Simulation summary

[HSE06 ΔSCF on r²SCAN+rVV10 geometries] Si(100)-(2×1), with one F on each dimer atom, surface Si atom (bonded to 3 Si, and to Cl of the adsorbate; 1.5 Å below the adsorbate-free surface's top heavy atom) beside reacted AlCl3 (split into AlCl2F (with F from the slab, on F) and Cl (on Si)), coverage 0.85 per nm² (remark: its lab check passed, but had no case like this; other products may be lower): BE(Si 2p3/2) relative to E_vac of the surface prior to adsorption (single-line experimental calibration) = 106.63 eV, Si 2p3/2 core-level shift with respect to the substrate line = 0.91 eV
[HSE06] quartz (silicon dioxide) in P3_221, #154, pair made of an aluminum substitutional on silicon and a nitrogen substitutional on oxygen, charge +1, spin 1/2, about C1 symmetry, nucleus: N with 1 O at 1.34 Å, 1 Si at 1.82 Å and 1 Al at 1.92 Å, part of the defect and with the most spin: isotropic part of the nitrogen-14 hyperfine tensor = 35.4 MHz, axial part b of the ¹⁴N hyperfine interaction (A∥ = a_iso + 2b) = 35.4 MHz, atomic spin population (Voronoi partitioning) = 0.666 electrons, spin-up minus spin-down s occupation in the atom's PAW sphere = 0.021 electrons, p-projected spin magnetization within the atom's PAW sphere = 0.443 electrons
[RPBE//rev-vdW-DF2] scission of chemisorbed SiHCl2 into adsorbed SiHCl and adsorbed Cl on CsCl-type RuSi(110) with Ru/Si termination: forward activation barrier from the adsorbed reactant = 0.86 eV
[RPBE//rev-vdW-DF2] (CH3)3CNH2 on the (111) surface of rhodium precovered with 7.9 NH species per nm², 1.01 nm² cell (remark: the same calculation in rev-vdW-DF2 missed its lab check on clean surfaces; it binds differently on the clean surface): adsorption energy relative to that on the clean surface (positive = destabilized) = 0.44 eV
[r2SCAN] reduced-density amorphous InGaZnO4 (ρ = 5.24 g cm⁻³), O atom (bonded to 1 In, 1 Ga and 1 Zn; 2.66 Å from the defect) at an O vacancy holding one H (charge -1; as H on metal; the missing O was bonded to 2 Ga and 2 Zn; nearest metals Ga at 1.8 Å, Zn at 2.5 Å, Ga at 2.9 Å, In at 3.3 Å and Zn at 3.5 Å) (remark: not checked against measurements; a learned potential made the glass; it may ionize in a larger cell; metals trap two of the electrons, and in HSE06 such forms are almost never as stable as charge +1; includes a lasting rearrangement of the glass; without the cell's charged background, about 0.2 eV higher per unit of positive charge; with the core hole its sign may differ): initial-state oxygen 1s core-electron binding energy minus its mean value in the film without defects = 0.03 eV, O 1s binding energy shift without final-state effects, relative to the same atom in the absence of the defect = -0.04 eV
[harmonic transition-state theory on optB88-vdW//rev-vdW-DF2] the reaction CH2CNCH* + O* → CH2CNC* + OH* on Ir(111) (remark: the same calculation in rev-vdW-DF2 missed its lab check on barriers): log10 of the forward rate coefficient in s⁻¹ per surface site at 200 °C, for unit coverages of the reactants = -2.3, log10 of the forward rate coefficient in s⁻¹ per surface site at 300 °C, for unit coverages of the reactants = 0.4, log10 of the forward rate coefficient in s⁻¹ per surface site at 400 °C, for unit coverages of the reactants = 2.3, log10 of the reverse rate constant in s⁻¹ at 300 °C, per site at unit coverages = 5.0
[HSE06 (partly with r²SCAN force constants) + T-matrix and Boltzmann transport] β-silicon nitride, selenium substitutional on nitrogen, 2c (on the threefold axis) N site, charge +1, no free-carrier scattering, 1e20 defects/cm³ (remark: the same calculation in r2SCAN missed its lab check on dopants that give free carriers; the defect's scattering is probably a little low; this method makes the pure crystal's conductivity far too high): ⟨τ_ph-def⁻¹⟩ at 2 THz = 1.6 ns⁻¹, ⟨τ_ph-def⁻¹⟩ at 3 THz = 34 ns⁻¹, ⟨τ_ph-def⁻¹⟩ at 4 THz = 250 ns⁻¹, ⟨τ_ph-def⁻¹⟩ at 6 THz = 140 ns⁻¹, ⟨τ_ph-def⁻¹⟩ at 8 THz = 100 ns⁻¹, ⟨τ_ph-def⁻¹⟩ at 12 THz = 110 ns⁻¹
[r²SCAN+rVV10] wurtzite GaN with La on 8.33% of the cation sites, (0001) film at -2% biaxial strain, one quasi-random Ga44La4N48 cell, single domain (remark: not checked against measurements): elastic constant C11 = 329 GPa, elastic constant C12 = 158 GPa, elastic constant C13 = 116 GPa, elastic constant C33 = 365 GPa, elastic constant C44 = 74 GPa
[optB88-vdW//rev-vdW-DF2] the reaction CH3C(O)CHC(CH2)O* → CH3C(O)CHCCH2* + O* on Sc/Si-terminated ScSi(010) (axes c < a < b) (remark: the same calculation in rev-vdW-DF2 missed its lab check; the program warned about an electronic state): forward activation barrier from the adsorbed reactant = 1.28 eV
[HSE06] wurtzite gallium(III) nitride, arsenic substitutional on nitrogen, net spin 1 μB at charge +1 and 0 μB at charge 0 (remark: such values missed their lab check): relaxation energy in charge state +1, from the equilibrium geometry of charge state 0 = 0.40 eV, Huang–Rhys factor for lattice relaxation after the charge-state change 0 → +1, evaluated in charge state +1 = 9.0, accepting-mode phonon energy ħΩ for charge state +1, along the +1/0 configuration coordinate = 34 meV, relaxation energy in charge state 0, from the equilibrium geometry of charge state +1 = 0.48 eV, Huang–Rhys factor for lattice relaxation after the charge-state change +1 → 0, evaluated in charge state 0 = 10, accepting-mode phonon energy ħΩ for charge state 0, along the +1/0 configuration coordinate = 39 meV
[LAK + Boltzmann transport with a constant mean free path] Pt3La7 in P6_3mc, #186, r2SCAN structure (remark: not checked against measurements): transverse orbital magnetoresistance Δρ/ρ at Bλ = 100 T nm (averaged over three axes) = 5.4 %, transverse orbital magnetoresistance Δρ/ρ at Bλ = 1000 T nm (averaged over three axes) = 130 %, longitudinal orbital magnetoresistance Δρ/ρ at Bℓ = 100 T nm, averaged over three axes = 2.5 %, longitudinal orbital magnetoresistance Δρ/ρ at Bℓ = 1000 T nm, averaged over three axes = 36 %
[ωB97M-V/SMD//B3LYP-D4 with no outer waters] aqueous [Al(C3H7NO2)(OH)(H2O)4]²⁺, octahedral, singlet, ligand bound by 1 carboxyl O, protonated at amine N; ligand, in any protonation state: β-alaninate: WBI(Al–O_carboxyl) = 0.43, WBO(Al–OH) = 0.54, Al–O_w Wiberg bond index (min) = 0.33, max. WBI(Al–OH2) = 0.35
[HSE06] tetragonal (P42/nmc) ZrO2 co-doped with Gd on 12.5% and Ti on 6.25% of the cation sites, with compensating vacancies on 3.12% of the O sites, stress-free, one quasi-random Zr26Gd4Ti2O62 cell (remark: not checked against measurements; the tetragonal cell is distorted, and is tetragonal only on average; the cell is held, and may deform if free): mean electronic dielectric constant = 4.66
[rev-vdW-DF2] splitting of adsorbed cyclo[CH(SiCl)CHCHCHCH] into adsorbed Cp and adsorbed SiCl on the Co/Si-terminated (110) facet of CoSi2 (remark: not checked against measurements): Δ_rE for separately adsorbed species = -0.34 eV
[r²SCAN+rVV10] antipolar orthorhombic ZrO2 (Pbca) with 12.5 cat.% Al, 6.25 cat.% Ge and charge-compensating oxygen vacancies (3.12% of O sites), stress-free, one quasi-random Zr26Al4Ge2O62 cell: ECN(Al) = 5.1, mean bond distance of Al to its bonded neighbours = 1.904 Å, ECN(Zr) = 6.5, mean bond distance of Zr to its bonded neighbours = 2.136 Å, ECN(Ge) = 4.3, mean bond distance of Ge to its bonded neighbours = 1.804 Å
[RPBE//rev-vdW-DF2] Co(0001): cyclo[C(CHCH)CHCHCHCH]* → cyclo[C(CHC)CHCHCHCH]* + H*: forward activation barrier from the adsorbed reactant = 0.56 eV
[transition-state theory on HSE06-D3(BJ)//r²SCAN+rVV10] hydroxylated monoclinic ZrO2(-111), with 4.5 bridging OH per nm², reaction aniline → NHPh* + H* (by N-H scission), 1.33 nm² cell, gas at 10 Pa (remark: r2SCAN+rVV10 missed its lab check on sticking probabilities; includes a rearrangement of the surface; the product can fall back, so it assumes a further step that takes 1 s; with estimated vibrations): log10 of the net turnover frequency in s⁻¹ at 150 °C, neglecting competing reactions = -9.3, log10 of the net turnover frequency in s⁻¹ at 250 °C, neglecting competing reactions = -7.6, log10 of the net turnover frequency in s⁻¹ at 350 °C, neglecting competing reactions = -6.7, log10 of the net turnover frequency in s⁻¹ at 450 °C, neglecting competing reactions = -7.2
[transition-state theory on CCSD(T)//PBE0-D3(BJ)] the gas-phase reaction Zn(NMe2)2 + NH3 → Zn(NH2)(NMe2) + HNMe2 (remark: not checked against measurements; the barrier from the reactants' complex may be much higher): log10(k_obs/s⁻¹) under pseudo-first-order conditions, 100 Pa co-reactant, 200 °C = 2.4, log10(k_obs/s⁻¹) under pseudo-first-order conditions, 100 Pa co-reactant, 300 °C = 2.5, log10(k_obs/s⁻¹) under pseudo-first-order conditions, 100 Pa co-reactant, 400 °C = 2.6
[HSE06 on r²SCAN+rVV10 geometries] polar orthorhombic (Pca21) ZrO2 with Mg on 3.12% of the cation sites and compensating vacancies on 1.56% of the O sites, (001) film at -3% biaxial strain, one quasi-random Zr31MgO63 cell (remark: not checked against measurements): calculated bandgap energy (counting any defect levels) = 5.2 eV
[ωB97M(2)//PBE0-D3(BJ)] gas-phase reaction Ti(MeCp)Br3 → Ti(MeCp)Br2 + Br: BDE_298 = 306.0 kJ mol⁻¹
[HSE06] wurtzite BeO with Zn on 50% of the cation sites, stress-free, one quasi-random Be24Zn24O48 cell (remark: not checked against measurements): lattice constant a = 2.980 Å, lattice constant c = 4.762 Å
[LDA] perovskite-type BaTiO3 with 1 Ba atom and 1 O atom removed from a cell of 8 formula units, lowest arrangement found, stress-free, space group Cm, pseudocubic axes a ≤ b ≤ c (remark: not checked against measurements): a = 3.906 Å, cell parameter along the b axis = 3.906 Å, lattice parameter c = 4.003 Å, V_f.u. = 61.07 Å3, mean metal–anion–metal bridging angle between octahedra = 170.4 °, max. cell-angle deviation from 90° = 0.1 °
[rev-vdW-DF2] bond scission of adsorbed AlHI that gives AlI* and H* on molybdenum (110) (remark: this method puts whole depositions too far uphill; an adsorbate has partly split): Δ_rE for separately adsorbed species = -0.25 eV
[HSE06] monoclinic hafnium dioxide in P2_1/c, #14, pair made of a nitrogen substitutional on oxygen and a hydrogen interstitial, on the O site with 4 Hf neighbours at a mean 2.20 Å, net spin 1 μB at charge -1 and 0 μB at charge -2, in a metastable form at charge -1 (remark: one charge is never the lowest (negative U); the pair isn't bound at some charges; such values missed their lab check): PL band width W(0 K) for electron capture by the -1 state = 0.61 eV